DFT results

HSE06 on r²SCAN geometries gives Sn-doped InSb (F-43m, 9.0×10²⁰ cm⁻³, 6.25% of In sites substituted) (neutral dopants in a periodic supercell, lattice constants fixed at the undoped r2SCAN+rVV10 values, without SOC) (remark: not checked against measurements; the sampled k-points may miss some valleys) a Fermi level relative to the conduction band minimum of 1.071 eV. DFT-r2SCAN gives an O atom (bonded to 2 In, 1 Ga and 1 Zn; 3.54 Å from the defect) at interstitial H (charge +1; as a hydroxyl; nearest metals Ga at 2.3 Å, Zn at 2.5 Å, In at 2.6 Å, Ga at 3.0 Å and In at 3.2 Å) in amorphous 2:3:1 indium-gallium-zinc oxide (remark: not checked against measurements; a learned potential made the glass; without the cell's charged background, about 0.2 eV higher per unit of positive charge; with the core hole its sign may differ) an initial-state O 1s core-level binding energy shift relative to the O average in the defect-free film of 0.11 eV and an O 1s binding energy shift in the initial-state approximation, relative to the same atom without the defect of 0.15 eV. PBEsol on HSE06 geometries predicts that the W-H pair (W_Hf–H_i) in hafnium zirconate in Pc, monoclinic (polar orthorhombic phase, Hf and Zr in alternate (001) planes, charge +1, spin 1, about C1 symmetry, nucleus: Zr with 7 O at 2.03 to 2.27 Å, 3.37 Å from the atom with the most spin) (remark: not checked against measurements) has a CQ(⁹¹Zr) of 21.9 MHz. DD-PBE0 predicts that substitutional F on the O site in amorphous Ga-Zn-O (Ga:Zn = 1:2) (at an O site with original Ga–O bonds of 1.89 and 1.95 Å and Zn–O bonds of 2.09 and 2.15 Å) (remark: a learned potential made the glass; not checked against measurements; one site in one model; may include the glass's own relaxation) has a transition level (+/-) below Ec of 0.34 eV.